According to DD-PBE0 on HSE06 geometries, Al on Zn's site next to a vacancy of Zn in InGaZnO4 (P2/m) (Ga and Zn ordered in rows, charge 0, spin 1/2, about C1 symmetry) (remark: this charge is never the stable one) has a net spin magnetization summed over all Al sites of 0.00 electrons, a net spin magnetization summed over all Ga sites of -0.02 electrons, a net spin magnetization summed over all In sites of 0.00 electrons, a net spin magnetization summed over all O sites of 1.01 electrons and a net spin magnetization summed over all Zn sites of 0.01 electrons. At the transition-state theory on r2SCAN+rVV10 level, H2 adsorbed on non-crystalline SiO2 with 4.1 OH nm⁻², on which O-H* + MoOCl4 → O-MoOCl3* + HCl has taken place (lateral cell area 1.45 nm², under 10 Pa of gas) (remark: not checked against measurements; one patch of a glass that a learned potential made; the slab has a lower form) shows a log10(θ) at adsorption-desorption equilibrium for the intact molecule, 250 °C, reactions ignored of -6.7. At the rev-vdW-DF2 level, CH3CNC* dissociation to CH2CNC* + H* at the (0001) surface of ruthenium shows a TS C···H distance (bond cleavage) of 1.57 Å, a ν_imag of the transition state (magnitude, slab frozen) of 891 cm^-1, a q_ads(TS), net Bader charge of -0.91 e and a zero-point vibrational energy correction to the forward reaction barrier of -0.13 eV. At the r²SCAN level, the coherent (111) twin boundary in silicon (Si) (#227) shows an expansion normal to the fault plane of 0.016 Å. According to rev-vdW-DF2//r2SCAN+rVV10, HBr adsorbed on hydroxylated monoclinic HfO2(-111), with 2.3 terminal OH and 2.3 bridging OH per nm² (coverage 0.76 per nm², reacted: split into Br (on Hf) and H (on O), 1 Br-H bond opened) (remark: not checked against measurements; other products may be lower) has a reactive chemisorption energy, gas-phase reference (negative = exothermic) of -1.61 eV.